Computed values

| formula | symmetry | system | theory | remark | result |
|---|---|---|---|---|---|
| monoclinic Sc2S3 | C2/m, no. 12 | sulfur-site oxygen (OS), site 4i at 0.26 0 0.76, in the growth that favours it most | r²SCAN with HSE06 band edges | - | E_f(q = +2, E_F = E_VBM) 1.78 eV; E_f(q = 0, E_F = E_VBM) 0.79 eV |
| T2-MgAl2C2 | - | (10-10)-oriented surface, terminated by half a plane of Mg over AlC | r²SCAN | - | surface energy σ 2.03 J/m2 |
| cubic ZnAl2S4 | Fd-3m, no. 227 | aluminum-site magnesium (MgAl), in the growth that favours it most | r²SCAN with HSE06 band edges | further charges may be stable | E_f(q = 0, E_F = E_VBM) 1.52 eV; E_f(q = -1, E_F = E_VBM) 1.95 eV |
| orthorhombic BiVO4 | - | (011)-oriented surface, terminated by BiO (out of BiVO2) over O, VO (out of BiVO2) and O, from the bulk band edges | r²SCAN | - | CBM depth below vacuum 3.97 eV |
| half-Heusler YNiSb | - | (111)-oriented surface, terminated by Sb over Ni, from the bulk band edges | HSE06 | - | CBM depth below vacuum 4.67 eV |
| monoclinic Hf3O3N2 | Cm, no. 8 | interstitial hafnium (Hf_i) | r²SCAN with HSE06 band edges | - | trap level E_t − E_v (+1/0) 3.29 eV; donor ionization energy (+1/0) 1.25 eV; acceptor ionization energy (0/-1) 3.89 eV; trap depth E_c − E_t (0/-1) 0.65 eV; trap level E_t − E_v (-1/-2) 3.99 eV; trap depth E_c − E_t (-1/-2) 0.56 eV |
| rhombohedral Ba2NdSbO6 | R-3, no. 148 | neodymium-site zirconium (ZrNd), in the growth that favours it most | r²SCAN with HSE06 band edges | further charges may be stable | E_f(q = +1, E_F = E_VBM) -2.86 eV |
| tetragonal Mn3Ge | - | (001)-oriented surface, terminated by 2 Mn over MnGe | r²SCAN | - | work function 4.37 eV |
| monoclinic Sr6SeS5 | C2/m, no. 12 | sulfur vacancy (VS), site 4g at 0 0.33 0 | DD-RSH-CAM | further charges may be stable | trap level E_t − E_v (+2/+1) 2.19 eV; trap depth E_c − E_t (+2/+1) 1.96 eV; trap level E_t − E_v (+1/0) 3.36 eV; donor ionization energy (+1/0) 0.79 eV |
| ErMoO4Cl | C2/m | F on O's site, site 8j at 0.2 0.31 0.15 | HSE06 | 4f levels left out | trap level E_t − E_v (+1/0) 2.46 eV; donor ionization energy (+1/0) 1.29 eV |
| orthorhombic ZnSiN2 | Pna21 | Zn vacancy | r²SCAN with HSE06 band edges | further charges may be stable | ZPL (e⁻ capture at q = -1) 3.07 eV; relaxation energy for electron capture in charge state -1 0.68 eV; mean phonon energy ħω for electron capture at q = -1 84 meV; lower bound to the Huang-Rhys S factor for electron capture at a centre in charge state -1 8.0; classical barrier for electron capture by multiphonon emission at a center of charge -1 2.12 eV; PL peak position for radiative electron capture by the -1 charge state 2.39 eV |
| HoAl3(BO3)4 | R32 | Ho vacancy | r²SCAN with HSE06 band edges | - | ZPL (e⁻ capture at q = -2) 4.74 eV; relaxation energy for electron capture in charge state -2 1.31 eV; mean phonon energy ħω for electron capture at q = -2 109 meV; lower bound to the Huang-Rhys S factor for electron capture at a centre in charge state -2 12.0; classical barrier for electron capture by multiphonon emission at a center of charge -2 2.26 eV; PL peak position for radiative electron capture by the -2 charge state 3.44 eV |
| tetragonal Nb3Au2 | I4/mmm, no. 139 | (101)-oriented surface, terminated by half a plane of Nb over Au, Nb and Nb | r²SCAN | - | outward shift δz of outer Nb atoms with respect to mid-slab -0.26 angstrom |
| orthorhombic BaSiN2 | Cmce, no. 64 | silicon vacancy (VSi) | r²SCAN with HSE06 band edges | - | ZPL energy for hole capture by the -4 charge state 2.25 eV; reorganisation energy λ for hole capture by a centre of charge -4 0.58 eV; average phonon energy for hole capture in charge state -4 56 meV; Huang–Rhys factor (lower bound) for hole capture in the -4 charge state 10.5; classical barrier for nonradiative hole capture in charge state -4 1.20 eV; photoluminescence peak energy for radiative recombination of a valence-band hole with the defect in charge state -4 1.67 eV |
| monoclinic Sr2GaSiP | P21/m, no. 11 | strontium-site holmium (HoSr), site 2e at 0.23 0.25 0.96, in the growth that favours it most | r²SCAN+rVV10 with HSE06 band edges | further charges may be stable | E_f(q = +1, E_F = E_VBM) 0.55 eV; E_f(q = 0, E_F = E_VBM) 0.98 eV |
| bixbyite In2O3 | - | Au_i migration, +3 charge state | r²SCAN | this method missed its lab check | ΔE_m for three-dimensional migration 1.44 eV |
| wurtzite BeO | P63mc | interstitial H next to interstitial H | HSE06 | shallow levels aren't counted | most positive stable net charge 2 e; lowest stable charge state -2 e |
| tetragonal AgCu2PS4 | I-42m, no. 121 | interstitial sulfur (S_i) | HSE06 | - | trap level E_t − E_v (+1/0) 0.47 eV; donor ionization energy (+1/0) 2.06 eV; trap level E_t − E_v (0/-2) 2.12 eV; trap depth E_c − E_t (0/-2) 0.42 eV |
| cubic La3Bi5O12 | I-43m, no. 217 | (211)-oriented surface, terminated by La2Bi2O over O and, on the other side, terminated by 2 La over Bi2O4 | r²SCAN | - | mean surface energy γ 0.81 J/m2; occupied surface-state energy relative to the VBM 0.43 eV; energy of the lowest unoccupied surface state below the CBM 1.05 eV; average isotropic surface stress (positive = tensile) 0.3 N/m |
| 4H-GaSe | - | hydrogen interstitial defect (H_i), in the growth that favours it most | r²SCAN+rVV10 with HSE06 band edges | - | formation energy with the Fermi level at midgap 1.66 eV |
| B2 AuZn | Pm-3m | (111) surface, ending in Zn over Au | r²SCAN | - | work function 4.36 eV |
| monoclinic LaAs2 | P21/c, no. 14 | arsenic-site tellurium (TeAs), site 4e at 0.46 0.15 0.67 | r²SCAN+rVV10 with HSE06 band edges | - | unpaired-spin count for q = +1 0.00; unpaired-spin count for q = 0 1; unpaired-spin count for q = -1 0.00 |
| Na3AsS3 | P213 | S vacancy | r²SCAN with HSE06 band edges | - | ZPL energy for hole capture by the 0 charge state 1.76 eV; reorganisation energy λ for hole capture by a centre of charge 0 0.76 eV; average phonon energy for hole capture in charge state 0 31 meV; Huang–Rhys factor (lower bound) for hole capture in the 0 charge state 24.5; classical barrier for nonradiative hole capture in charge state 0 0.33 eV; photoluminescence peak energy for radiative recombination of a valence-band hole with the defect in charge state 0 1.01 eV |
| AgVOF4 | P21/c | (100) surface, ending in F (out of VF) over 2 F, V (out of VF) and AgO | r²SCAN | - | surface energy σ 0.28 J/m2 |